{"compound": "CuZrAs2", "space_group": "P4/nmm", "system": "(102)-oriented surface", "method": "learned potential, on a structure that it relaxed and DFT didn't", "H adsorption energy from a machine-learned potential (structure relaxed with the same potential) [eV]": -0.78, "energy of adsorption of CH3 from a machine-learning force field (MLFF) at the MLFF-relaxed geometry [eV]": -0.19, "MLP-predicted Ead of H minus that of CH3 on the MLP-relaxed structure [eV]": -0.59}
{"compound": "Ga2Nb", "space_group": "I41/amd", "system": "(116)-oriented surface", "method": "learned potential, on a structure that it relaxed and DFT didn't", "H adsorption energy from a machine-learned potential (structure relaxed with the same potential) [eV]": -0.31, "N adsorption energy from a machine-learned potential (structure relaxed with the same potential) [eV]": -0.77, "MLIP adsorption energy difference (H minus N) at MLIP-optimized geometries [eV]": 0.46}
{"compound": "RhNiAs", "space_group": "P4/nmm", "system": "(111)-oriented surface", "method": "learned potential, on a structure that it relaxed and DFT didn't", "H adsorption energy from a machine-learned potential (structure relaxed with the same potential) [eV]": -0.68, "energy of adsorption of CH3 from a machine-learning force field (MLFF) at the MLFF-relaxed geometry [eV]": 0.52, "MLP-predicted Ead of H minus that of CH3 on the MLP-relaxed structure [eV]": -1.20}
{"compound": "NiAs-type BiNi", "system": "(21-30)-oriented surface", "method": "learned potential, on a structure that it relaxed and DFT didn't", "H adsorption energy from a machine-learned potential (structure relaxed with the same potential) [eV]": -0.41, "O adsorption energy from a machine-learned potential (structure relaxed with the same potential) [eV]": 0.90, "MLIP adsorption energy difference (H minus O) at MLIP-optimized geometries [eV]": -1.31}
{"compound": "pyrite-type Bi2Pt", "system": "(100)-oriented surface", "method": "PET-MAD, on a structure that it relaxed and DFT didn't", "H adsorption energy from a machine-learned potential (structure relaxed with the same potential) [eV]": -0.17, "energy of adsorption of CO from a machine-learning force field (MLFF) at the MLFF-relaxed geometry [eV]": -0.97, "MLP-predicted Ead of H minus that of CO on the MLP-relaxed structure [eV]": 0.79}
{"compound": "B2 GaCo", "system": "(210)-oriented surface", "method": "learned potential, on a structure that it relaxed and DFT didn't", "H adsorption energy from a machine-learned potential (structure relaxed with the same potential) [eV]": -0.58, "energy of adsorption of CH3 from a machine-learning force field (MLFF) at the MLFF-relaxed geometry [eV]": 0.26, "MLP-predicted Ead of H minus that of CH3 on the MLP-relaxed structure [eV]": -0.84}
{"compound": "SnNi4Sm", "space_group": "Cmmm", "system": "(010)-oriented surface", "method": "PET-MAD, on a structure that it relaxed and DFT didn't", "H adsorption energy from a machine-learned potential (structure relaxed with the same potential) [eV]": -0.75, "C adsorption energy from a machine-learned potential (structure relaxed with the same potential) [eV]": 0.75, "O adsorption energy from a machine-learned potential (structure relaxed with the same potential) [eV]": -1.37}
{"compound": "C15 Cu2Mg", "system": "(111)-oriented surface", "method": "learned potential, on a structure that it relaxed and DFT didn't", "H adsorption energy from a machine-learned potential (structure relaxed with the same potential) [eV]": -0.46, "energy of adsorption of CH3 from a machine-learning force field (MLFF) at the MLFF-relaxed geometry [eV]": 0.54, "MLP-predicted Ead of H minus that of CH3 on the MLP-relaxed structure [eV]": -0.99}
{"compound": "Ti5Te2S2", "space_group": "C2/m", "system": "(101)-oriented surface", "method": "learned potential, on a structure that it relaxed and DFT didn't", "H adsorption energy from a machine-learned potential (structure relaxed with the same potential) [eV]": -0.45, "S adsorption energy from a machine-learned potential (structure relaxed with the same potential) [eV]": -1.33, "MLIP adsorption energy difference (H minus S) at MLIP-optimized geometries [eV]": 0.88}
{"compound": "PrPt5", "space_group": "P6/mmm", "system": "(10-10) surface", "method": "learned potential, on a structure that it relaxed and DFT didn't", "H adsorption energy from a machine-learned potential (structure relaxed with the same potential) [eV]": -0.95, "energy of adsorption of CH3 from a machine-learning force field (MLFF) at the MLFF-relaxed geometry [eV]": -0.19, "MLP-predicted Ead of H minus that of CH3 on the MLP-relaxed structure [eV]": -0.76}
{"compound": "BiPd", "space_group": "P63/mmc", "system": "(11-22)-oriented surface", "method": "learned potential, on a structure that it relaxed and DFT didn't", "H adsorption energy from a machine-learned potential (structure relaxed with the same potential) [eV]": 0.12, "O adsorption energy from a machine-learned potential (structure relaxed with the same potential) [eV]": 1.59, "MLIP adsorption energy difference (H minus O) at MLIP-optimized geometries [eV]": -1.47}
{"compound": "In3Ni2", "space_group": "P-3m1", "system": "(11-20)-oriented surface", "method": "PET-MAD, on a structure that it relaxed and DFT didn't", "H adsorption energy from a machine-learned potential (structure relaxed with the same potential) [eV]": -0.48, "energy of adsorption of CO from a machine-learning force field (MLFF) at the MLFF-relaxed geometry [eV]": -1.64, "MLP-predicted Ead of H minus that of CO on the MLP-relaxed structure [eV]": 1.16}
{"compound": "CuMgAs", "space_group": "P4/nmm", "system": "(001)-oriented surface", "method": "learned potential, on a structure that it relaxed and DFT didn't", "H adsorption energy from a machine-learned potential (structure relaxed with the same potential) [eV]": 0.88, "energy of adsorption of CH3 from a machine-learning force field (MLFF) at the MLFF-relaxed geometry [eV]": 1.20, "MLP-predicted Ead of H minus that of CH3 on the MLP-relaxed structure [eV]": -0.32}
{"compound": "ZrCuGe", "space_group": "Pnma", "system": "(210) surface", "method": "learned potential, on a structure that it relaxed and DFT didn't", "H adsorption energy from a machine-learned potential (structure relaxed with the same potential) [eV]": -0.63}
{"compound": "SnInNi", "space_group": "R-3m", "system": "(01-12)-oriented surface", "method": "PET-MAD, on a structure that it relaxed and DFT didn't", "H adsorption energy from a machine-learned potential (structure relaxed with the same potential) [eV]": -0.25, "energy of adsorption of CO from a machine-learning force field (MLFF) at the MLFF-relaxed geometry [eV]": -1.21, "MLP-predicted Ead of H minus that of CO on the MLP-relaxed structure [eV]": 0.96}
{"compound": "Bi3Pd2Ni2Sb", "space_group": "Pmm2", "system": "(001)-oriented surface", "method": "learned potential, on a structure that it relaxed and DFT didn't", "H adsorption energy from a machine-learned potential (structure relaxed with the same potential) [eV]": -0.33, "O adsorption energy from a machine-learned potential (structure relaxed with the same potential) [eV]": 1.04, "MLIP adsorption energy difference (H minus O) at MLIP-optimized geometries [eV]": -1.37}
{"compound": "VCr3B4", "space_group": "Cm", "system": "(110) surface", "method": "learned potential, on a structure that it relaxed and DFT didn't", "H adsorption energy from a machine-learned potential (structure relaxed with the same potential) [eV]": -0.60, "energy of adsorption of OH from a machine-learning force field (MLFF) at the MLFF-relaxed geometry [eV]": -0.72, "MLP-predicted Ead of H minus that of OH on the MLP-relaxed structure [eV]": 0.11}
{"compound": "Ga3NiCo2", "space_group": "P21/m", "system": "(010)-oriented surface", "method": "learned potential, on a structure that it relaxed and DFT didn't", "H adsorption energy from a machine-learned potential (structure relaxed with the same potential) [eV]": -0.31, "energy of adsorption of CH3 from a machine-learning force field (MLFF) at the MLFF-relaxed geometry [eV]": 0.86, "MLP-predicted Ead of H minus that of CH3 on the MLP-relaxed structure [eV]": -1.16}
{"compound": "Ni4CoLa", "space_group": "Cmmm", "system": "(110)-oriented surface", "method": "learned potential, on a structure that it relaxed and DFT didn't", "H adsorption energy from a machine-learned potential (structure relaxed with the same potential) [eV]": -0.86, "N adsorption energy from a machine-learned potential (structure relaxed with the same potential) [eV]": -1.03, "MLIP adsorption energy difference (H minus N) at MLIP-optimized geometries [eV]": 0.17}
{"compound": "Ni2ZrP2", "space_group": "P-3m1", "system": "(11-20)-oriented surface", "method": "learned potential, on a structure that it relaxed and DFT didn't", "H adsorption energy from a machine-learned potential (structure relaxed with the same potential) [eV]": -0.29, "energy of adsorption of OH from a machine-learning force field (MLFF) at the MLFF-relaxed geometry [eV]": -1.10, "MLP-predicted Ead of H minus that of OH on the MLP-relaxed structure [eV]": 0.81}
{"compound": "La3Cu4Ge4", "space_group": "Immm", "system": "(114) surface", "method": "PET-MAD, on a structure that it relaxed and DFT didn't", "H adsorption energy from a machine-learned potential (structure relaxed with the same potential) [eV]": -0.91}
{"compound": "MgHfPd", "space_group": "P4/nmm", "system": "(001) surface", "method": "PET-MAD, on a structure that it relaxed and DFT didn't", "H adsorption energy from a machine-learned potential (structure relaxed with the same potential) [eV]": -0.12, "energy of adsorption of CO from a machine-learning force field (MLFF) at the MLFF-relaxed geometry [eV]": -0.95, "MLP-predicted Ead of H minus that of CO on the MLP-relaxed structure [eV]": 0.84}
{"compound": "Be2Cu2Rh", "space_group": "I4/mmm", "system": "(001)-oriented surface", "method": "learned potential, on a structure that it relaxed and DFT didn't", "H adsorption energy from a machine-learned potential (structure relaxed with the same potential) [eV]": -0.01, "N adsorption energy from a machine-learned potential (structure relaxed with the same potential) [eV]": -0.25, "MLIP adsorption energy difference (H minus N) at MLIP-optimized geometries [eV]": 0.23}
{"compound": "η2-AlCu", "system": "(010)-oriented surface", "method": "learned potential, on a structure that it relaxed and DFT didn't", "H adsorption energy from a machine-learned potential (structure relaxed with the same potential) [eV]": -0.13, "energy of adsorption of CH3 from a machine-learning force field (MLFF) at the MLFF-relaxed geometry [eV]": 0.54, "MLP-predicted Ead of H minus that of CH3 on the MLP-relaxed structure [eV]": -0.68}